K2Sn(NH2)6 [R-3] / r²SCAN shifted to the HSE06 gap / onset of direct absorption at 1 per μm: 4.18 eV / calculated onset above band gap: 0.34 eV / onset of direct absorption at 10 per μm: 5.37 eV / direct absorption at 589 nm: 0.00 per μm / efficiency of an ideal solar cell 0.5 μm thick by direct absorption: 0.0 %
C3H6P2O3 [Pmn21] / r²SCAN+rVV10 shifted to the HSE06 gap / onset of direct absorption at 1 per μm: 6.17 eV / calculated onset above band gap: 0.09 eV / onset of direct absorption at 10 per μm: 6.32 eV / direct absorption at 589 nm: 0.00 per μm / efficiency of an ideal solar cell 0.5 μm thick by direct absorption: 0.0 %
Rh3Pt8Cu2 [P-1] / r2SCAN / formation energy: -0.05 eV per atom
Ag6ZnSb [P4/mmm], 121Sb Mössbauer spectrum / r2SCAN / isomer shift against InSb (Sb): -1.34 mm/s / quadrupole coupling (Sb): 3.92 mm/s / field gradient Vzz (Sb): -8.95 ×10²¹ V/m² / field gradient's asymmetry (Sb): 0.00
intermetallic TiWIr6 [P4/mmm] / r2SCAN / states at Fermi level with spin-orbit coupling: 0.30 per eV per atom / cohesive energy with spin-orbit coupling: 6.92 eV/atom
Ag3BiSe4 [I-42m] / r²SCAN+rVV10 (remark: metallic, and in good metals electrons carry most of the heat) / electronic thermal conductivity by Wiedemann Franz at 300 K (r2SCAN): 5.4 W/(m K) / bulk over shear modulus: 6.43 / longitudinal sound speed: 3.16 km/s / transverse sound speed: 1.14 km/s / mean sound speed: 1.29 km/s / Debye temperature: 127 K / minimum lattice thermal conductivity: 0.33 W/(m K)
cesium iron oxide (Cs4Fe2O5) [C2/c] / r²SCAN+U / mean Bader basin volume (Cs): 34.0 Å³ / mean Bader basin volume (Fe): 10.2 Å³ / mean Bader basin volume (O): 17.9 Å³
sodium indium chloride (Na5InCl6) [C2/m] / HSE06 / calculated band gap: 4.22 eV
francium molybdenum fluoride (FrMoF6) [Immm] / HSE06 / sizes of the largest moments within atomic spheres (Mo): 0.53 μB
La8SiAs5 [I-4] / r²SCAN+rVV10 / plasma frequency: 2.16 eV / rms Fermi velocity: 2.26 ×10⁵ m/s / resistivity times mean free path: 25.0 ×10⁻¹⁶ Ω m²
C7H5CuN3O2 [Pnma] / r²SCAN+rVV10 / calculated least direct gap: 1.64 eV
intermetallic Sr2CaMg6 [P6/mmm] / r2SCAN / states at the Fermi level per eV per atom of its element (Sr 4d): 1.43 / states at the Fermi level per eV per atom of its element (Ca 3d): 0.88
hafnium niobium nickel silicide (HfNbNi2Si4) [P4mm] / r2SCAN / magnetic moment: 0.16 μB per atom
intermetallic Ba2Pt [R-3m] / r²SCAN+rVV10 / nearest neighbours (Ba–Pt): 3.12 Å
La8In3Ga [Cmc21] / r2SCAN / electrons per atom (filled shells, In 5p): 2.1 / band centre from the Fermi level (filled shells, In 5p): -1.36 eV / electrons per atom (filled shells, Ga 4s): 1.2 / band centre from the Fermi level (filled shells, Ga 4s): -5.90 eV / electrons per atom (filled shells, Ga 4p): 2.1 / band centre from the Fermi level (filled shells, Ga 4p): -1.45 eV
intermetallic ZrCo4Cu [F-43m] / r2SCAN / nearest neighbours (Co–Co): 2.38 Å / nearest neighbours (Co–Cu): 2.79 Å / nearest neighbours (Zr–Co): 2.79 Å